Calculated properties

Crystal  Symmetry  System  Theory  Result  experiment
cobalt(II) titanate (CoTiO<sub>3</sub>)  R3c, #161  -  r²SCAN+U  density 4.99 g/cm^3; energy above the convex hull of competing phases 19 meV per atom  CoTiO3 (R-3): density 4.986 g/cm³ (X-ray)
In<sub>2</sub>GeSb<sub>2</sub>  C2/m, #12  -  r²SCAN+rVV10  density 6.67 g/cm^3; energy above the convex hull of competing phases 278 meV per atom; cohesive energy per atom 2.87 eV atom⁻¹; N(E<sub>F</sub>) 0.45 per eV per atom  -
YCoGe<sub>2</sub>  Cmcm, #63  -  DFT (r2SCAN)  density 6.95 g/cm^3; energy above the convex hull of competing phases 7 meV per atom; cohesive energy per atom 4.76 eV atom⁻¹; N(E<sub>F</sub>) 0.43 per eV per atom  -
Cs7Ni4F15  P21/c  -  r²SCAN+U  density 4.91 g/cm^3; energy above the convex hull of competing phases -6 meV per atom  -
Hf<sub>3</sub>Co<sub>2</sub>Si<sub>3</sub>  Cmcm, #63  no spin  DFT (r2SCAN)  density 10.24 g/cm^3; cohesive energy per atom 6.13 eV atom⁻¹; N(E<sub>F</sub>) 0.766 per eV per atom  -
K<sub>2</sub>CoPt<sub>2</sub>S<sub>4</sub>  C2/m, #12  -  r²SCAN+U  density 5.13 g/cm^3  -
Cu<sub>2</sub>InGaS<sub>4</sub>  I-4, #82  -  r²SCAN+rVV10  density 4.65 g/cm^3; energy above the convex hull of competing phases 4 meV per atom; cohesive energy per atom 3.95 eV atom⁻¹  -
Fe<sub>5</sub>Co<sub>4</sub>Ge  C2/m, #12  -  DFT (r2SCAN)  density 8.45 g/cm^3; energy above the convex hull of competing phases 13 meV per atom; cohesive energy per atom 4.79 eV atom⁻¹; N(E<sub>F</sub>) 0.30 per eV per atom  -
LaIrO<sub>5</sub>  P-1, #2  -  DFT (r2SCAN)  density 6.62 g/cm^3; energy above the convex hull of competing phases 147 meV per atom; cohesive energy per atom 5.26 eV atom⁻¹; N(E<sub>F</sub>) 0.15 per eV per atom  -
Ti<sub>2</sub>NiSi<sub>2</sub>  C2/m, #12  -  DFT (r2SCAN)  density 5.06 g/cm^3; energy above the convex hull of competing phases 32 meV per atom; cohesive energy per atom 5.48 eV atom⁻¹; N(E<sub>F</sub>) 0.67 per eV per atom  -
TaFeP  Pnma, #62  -  DFT (r2SCAN)  density 11.92 g/cm^3; energy above the convex hull of competing phases -47 meV per atom; cohesive energy per atom 6.07 eV atom⁻¹; N(E<sub>F</sub>) 0.23 per eV per atom  -
Ba<sub>2</sub>BiNbO<sub>6</sub>  R-3, #148  -  r²SCAN+rVV10  density 7.15 g/cm^3; energy above the convex hull of competing phases 18 meV per atom; cohesive energy per atom 5.85 eV atom⁻¹  -
CaGe4O9  C2  -  DFT (r2SCAN)  density 4.65 g/cm^3; energy above the convex hull of competing phases 27 meV per atom; cohesive energy per atom 5.14 eV atom⁻¹  CaGe4O9 (hexagonal): density 4.61 g/cm³
perovskite rubidium manganese trifluoride  -  -  r²SCAN+U  density 4.29 g/cm^3; energy above the convex hull of competing phases -26 meV per atom  density 4.32 g/cm³ (perovskite)
GdThBi<sub>2</sub>  R-3m, #166  -  DFT (r2SCAN)  density 10.06 g/cm^3; energy above the convex hull of competing phases 0 meV per atom; cohesive energy per atom 4.56 eV atom⁻¹; N(E<sub>F</sub>) 0.51 per eV per atom  -
Zr3Os4Ga8  Fm-3m  -  DFT (r2SCAN)  density 11.06 g/cm^3; energy above the convex hull of competing phases 86 meV per atom; cohesive energy per atom 5.20 eV atom⁻¹; N(E<sub>F</sub>) 0.47 per eV per atom  -
CrZrSe<sub>4</sub>  P3m1, #156  -  r²SCAN+rVV10  density 5.40 g/cm^3; energy above the convex hull of competing phases 184 meV per atom; cohesive energy per atom 4.39 eV atom⁻¹; N(E<sub>F</sub>) 0.45 per eV per atom  -
KMgAs  P4/nmm  -  DFT (r2SCAN)  density 2.86 g/cm^3; energy above the convex hull of competing phases -123 meV per atom; cohesive energy per atom 2.66 eV atom⁻¹  -
Sc<sub>2</sub>Mn<sub>12</sub>GaGe<sub>11</sub>  P-6m2, #187  -  DFT (r2SCAN)  density 7.26 g/cm^3; energy above the convex hull of competing phases 10 meV per atom; cohesive energy per atom 3.84 eV atom⁻¹; N(E<sub>F</sub>) 0.30 per eV per atom  -
Ba<sub>4</sub>Ti<sub>3</sub>O<sub>10</sub>  Fmm2, #42  -  r²SCAN+rVV10  density 6.04 g/cm^3; energy above the convex hull of competing phases 0 meV per atom; cohesive energy per atom 6.50 eV atom⁻¹  -
rock-salt lanthanum antimonide  Fm-3m, #225  no spin  DFT (r2SCAN)  density 6.12 g/cm^3; cohesive energy per atom 4.77 eV atom⁻¹; N(E<sub>F</sub>) 0.059 per eV per atom  LaSb (Fm-3m): cohesive energy 913 kJ/mol (heats of formation)
ZrRuZn<sub>4</sub>  Cmcm, #63  -  DFT (r2SCAN)  density 8.05 g/cm^3; energy above the convex hull of competing phases 263 meV per atom; cohesive energy per atom 3.10 eV atom⁻¹; N(E<sub>F</sub>) 0.44 per eV per atom  -
LaBi5O9  Cm  -  r²SCAN+rVV10  density 8.67 g/cm^3; energy above the convex hull of competing phases 80 meV per atom; cohesive energy per atom 4.53 eV atom⁻¹  -
MgBe<sub>2</sub>Te<sub>3</sub>  Cc, #9  -  r²SCAN+rVV10  density 4.57 g/cm^3; energy above the convex hull of competing phases 45 meV per atom; cohesive energy per atom 3.46 eV atom⁻¹  -